Sr3PBr3 (Pm-3m) / GGA-PBEsol / mean atomic volume 32.9 Å³/atom
WSi3C4 (Amm2), -4.5% biaxial strain in the (001) plane / LDA / DOS within ~0.2 eV of EF 0.224 states/eV per atom
SnCeO4 (P4/mmm), -4.5% biaxial strain in the (001) plane, other dimensions held / r2SCAN+D3(BJ)-ATM / calculated band gap 1.70 eV
CoHf2N (Cmcm), -0.8% uniaxial strain along [010] / r²SCAN (remark: without LO-TO splitting) / maximum zone-center phonon frequency (no LO-TO splitting) 493 cm⁻¹
PtN2O2 (R-3m), at 1 GPa / HSE06+D3 / mean atomic volume 13.3 Å³/atom
GeBi4Te7 (P-3m1), -2% biaxial strain in the (0001) plane / GFN1-xTB (tight binding) / mean atomic volume 28.5 Å³/atom
GaFeMn2 (P4/mmm) / WC (remark: doubtful: it includes the strain energy of another functional's geometry) / ΔHf -0.03 eV/atom
Sr2GeS4 (P2_1/m) / r2SCAN+rVV10 / calculated lowest direct bandgap 2.812 eV
Li2O (P4_2/mnm), -1.5% uniaxial strain along [100] / GGA-PBEsol / cell length c 3.062 Å / ρ 1.768 g cm⁻³ / mean nearest-neighbour (NN) spacing 1.888 Å / shortest O–neighbor distance in the first coordination shell 1.888 Å / maximum distance from O to its first-shell neighbors 1.909 Å / average lateral strain 0.683 % [experimental value: unstrained Li2O (CaF2 type, Fm-3m): density 2.013 g/cm³]
Zn2PN3 (Cmc21), -2% uniaxial strain along [100] / PET-OMat-S (machine-learned potential) / strain energy per atom 3.380 meV per atom / uniaxial stress (tension positive) -5.070 GPa
AuLa2CaSr (P4/mmm) / HSE / calculated band gap 0.00 eV
CsBrI2 (R-3m) / r²SCAN / effective mass of electrons 0.77 m_0